compound & theory & result \\
\hline
gas-phase abstraction NbH3Cp2 + OH → NbH2Cp2 + H2O & ωB97X-D3(BJ) & Nb-H distance (reacting bond in the first reactant) 1.74 Å; Nb-H Mayer bond order (reacting bond in the first reactant) 0.85; Hirshfeld charge on the Nb in the first reactant 0.41 e \\
gas-phase ligand-exchange reaction Nb(CH₃)₃Cl₂ + Si₂H₆ → NbH(CH₃)₃Cl + SiH₃SiH₂Cl & ωB97X-D3(BJ) & Nb-H distance (new bond in the first product) 1.72 Å; Nb-H Mayer bond order (new bond in the first product) 0.94; Hirshfeld charge on the Nb in the first product 0.75 e; Si-Cl distance (new bond in the second product) 2.06 Å; Si-Cl Mayer bond order (new bond in the second product) 1.11; Hirshfeld charge on the Si at the reaction site in the second product 0.25 e \\
gas-phase ligand-exchange reaction Nb(CH₃O)₅ + AlH₃ → NbH(CH₃O)₄ + AlH₂(CH₃O) & ωB97X-D3(BJ) & Nb-H distance (new bond in the first product) 1.77 Å; Nb-H Mayer bond order (new bond in the first product) 0.95; Hirshfeld charge on the Nb in the first product 0.90 e; Al-O distance (new bond in the second product) 1.69 Å; Al-O Mayer bond order (new bond in the second product) 1.17; Hirshfeld charge on the Al in the second product 0.56 e \\